When Ge2LaNiRu (I-4m2) is calculated with HSE12s, the lowest zone-centre optic mode frequency (negative when imaginary) is 126.2 cm^-1.

We ran HSE06+D3(BJ) on F4N2Nb (P-1) and found that its mean atomic volume is 17.2 Å³/atom.

We ran rVV10 on gamma-GaSe (R3m) (-2% uniaxial strain along [1-100]) (remark: without LO-TO splitting) and found that its top zone-centre optical mode is 290 cm^-1. In experiments on unstrained GaSe (γ, R3m), the highest zone-centre phonon is 307.4 cm⁻¹ (single crystal, 298 K, A1 mode, Raman scattering).

We ran GGA-PBEsol on Mg3CdO4 (R-3m) and found that its Hill shear modulus is 90.05 GPa, its E_VRH is 225.7 GPa, its C11 is 278.0 GPa, its C12 is 87.06 GPa and its C13 is 82.84 GPa.

When MoTaW2 (Imm2) is calculated with r²SCAN (remark: doubtful: differences from other cells or methods may come from unequal k-meshes, smearings or other settings), the lowest zone-centre optic mode frequency (negative when imaginary) is 150.9 cm^-1.

When ordered Cs0.5K0.5HBr2 (I422) is calculated with LDA (remark: without LO-TO splitting), the top zone-centre optical mode is 1166 cm^-1.

We ran SevenNet-l3i5 (machine-learned potential) on Co7Mn (Fm-3m) and found that its bulk modulus K is 153 GPa.

We ran GGA-PBEsol on BaBeSbH (P3m1) and found that its directionally averaged hole effective mass (harmonic mean) is 0.719 m₀, its Hill shear modulus is 39.33 GPa, its E_VRH is 93.67 GPa, its C11 is 115.7 GPa and its C12 is 20.25 GPa.

When Pb3S5Sn2 (R-3m) is calculated with GGA-PBEsol, the mean atomic volume is 24.9 Å³/atom.

We ran r²SCAN on ordered In0.5Ga0.5As0.5Sb0.5 (R3m) and found that its near-Fermi-level density of states (DOS, window half-width ≈ 0.2 eV) is 0.072 states/eV per atom.

When C2Nb2W (R3m) is calculated with r²SCAN, the bulk resistivity at room temperature is 24.9 micro-ohm cm.

When ordered Si0.5Sn0.5 (Cm) (pressurized to 3 GPa) is calculated with r²SCAN, the lowest zone-centre optic mode frequency (negative when imaginary) is 44.29 cm^-1.

When As2Li2RbSc (P-3m1) is calculated with SG4, the C13 is 18.34 GPa, the C33 is 49.96 GPa, the C44 is 17.82 GPa, the Poisson's ratio ν_H in the Hill approximation is 0.222, the longitudinal acoustic velocity (polycrystalline average) is 4.273 km/s and the isotropic aggregate V_S is 2.554 km/s.

When BaSr3SbBr5 (Imm2) is calculated with GGA-PBEsol, the calculated energy gap is 1.34 eV.

We ran HSE on CoGa (P2_13) and found that its calculated energy gap is 0.00 eV.

When AlTaZn6 (P4/mmm) is calculated with MACE-MPA-0 (machine-learned potential) (remark: without LO-TO splitting), the top zone-centre optical mode is 240 cm^-1.

We ran r²SCAN on CPd2V2 (R-3m) and found that its phonon-induced electrical resistivity parallel to the basal plane at room temperature is 20.31 micro-ohm cm, its ρ_c (phonon-limited, 300 K) is 97.50 micro-ohm cm, its λ is 0.751 and its mean free path l_e of conduction electrons at room temperature is 3.925 nm.

When Al3IrNi2Y3 (P-62m) (fixed Y3IrPd2Al3 cell) is calculated with GGA-PBEsol, the bulk resistivity at room temperature is 58.5 micro-ohm cm.

We ran r²SCAN on ordered Cs0.5K0.5HO (P1) and found that its calculated energy gap is 4.03 eV.

When orthorhombic nickel germanide (Pnma) is calculated with OFR2, the near-Fermi-level density of states (DOS, window half-width ≈ 0.2 eV) is 0.310 states/eV per atom.

We ran PET-OMat-S (machine-learned potential) on BaBr3Cs (Pnma) (fixed CsPbBr3 cell) (remark: without LO-TO splitting) and found that its top zone-centre optical mode is 156 cm^-1.

We ran MEAM (force field) on L10 CoPt (P4/mmm) (+2.4% uniaxial strain along [110], other dimensions held) and found that its strain energy E_s is 7.465 meV per atom and its uniaxial stress (+ tensile, − compressive) is 7.218 GPa.

When CPt3 (R-3c) is calculated with LDA (remark: doubtful: it includes the strain energy of another functional's geometry), the formation energy from the elements is 0.40 eV/atom.

When TiVCN (P4mm) is calculated with MACE-MPA-0 (machine-learned potential), the C44 is 137.3 GPa, the Poisson's ratio ν_H in the Hill approximation is 0.245, the longitudinal acoustic velocity (polycrystalline average) is 9.373 km/s, the isotropic aggregate V_S is 5.450 km/s and the Debye temperature from elastic constants is 853.5 K.

When LaZnPO (R-3m) is calculated with r2SCAN+D3(BJ), the directionally averaged hole effective mass (harmonic mean) is 0.423 m₀.

We ran HSE on SSeTe4Zn6 (I222) (biaxially strained by -2.4% in the (010) plane) and found that its calculated minimum direct energy gap is 1.236 eV, its strain energy E_s is 9.841 meV per atom and its average in-plane normal stress (+ tensile, − compressive) is -2.842 GPa.

When Ba2BiLaO6 (R-3) is calculated with LDA (remark: doubtful), the directionally averaged hole effective mass (harmonic mean) is 1.616 m₀.

We ran r²SCAN on La4Au3Li (P4/mmm) and found that its C33 is 55.64 GPa, its C44 is 17.04 GPa, its Poisson's ratio ν_H in the Hill approximation is 0.334, its longitudinal acoustic velocity (polycrystalline average) is 2.822 km/s, its isotropic aggregate V_S is 1.410 km/s and its Debye temperature from elastic constants is 155.4 K.

We ran rMS-RPBEl on ordered In2S2Te0.5Se0.5 (Imm2) (sheared by +1.5% between the [010] and [001] axes) and found that its calculated minimum direct energy gap is 1.908 eV.

We ran GGA-PBEsol on CaCd2In (Fm-3m) (fixed CaAg2In cell) and found that its near-Fermi-level density of states (DOS, window half-width ≈ 0.2 eV) is 0.304 states/eV per atom.

When alpha-tin monosulfide (-2.25% [010] uniaxial strain) is calculated with PET-MAD-S 1.6 (machine-learned potential) (remark: without LO-TO splitting), the top zone-centre optical mode is 278 cm^-1.

We ran OFR2 on Pd2W (Immm) and found that its near-Fermi-level density of states (DOS, window half-width ≈ 0.2 eV) is 0.567 states/eV per atom and its mean magnitude of the group velocity on the Fermi surface is 4.991 10⁵ m/s.